Simulation summary

We ran r²SCAN on Li4Cu3Ge2C6 (P-3m1) and found that its theoretical band gap is 0.0 eV.